Computed values

Crystal & Space group & Case & Method & Density of electronic states g(E) within roughly 0.2 eV on either side of the Fermi level [states/eV per atom] \\
\hline
CNNbZr & Pmma & +1% biaxial strain in the (001) plane & HISS & 0.168 \\